Simulation summary

gaseous CClI, name: chloroiodomethylene by r²SCAN-D4//ωB97X-D3(BJ) (remark: not checked against measurements) => vertical electron affinity (VEA) 1.72 eV, electron affinity E(optimized neutral) − E(optimized anion) 2.12 eV, first VDE of the corresponding monoanion 2.29 eV
α-cristobalite SiO2(101) with 4.9 Q³ silanols/nm², Ta atom (bonded to 5 F, and to O of the surface) of intact adsorbed TaF5, adsorbed at a surface density of 0.61 × 10¹⁴ per cm² by r²SCAN ΔSCF on r²SCAN+rVV10 geometries (remark: not checked against measurements; less sure for a transition metal in a compound) => Ta 4f7/2 CLS in the initial-state approximation, relative to Ta bonded to 5 F in an isolated TaF5 molecule -0.39 eV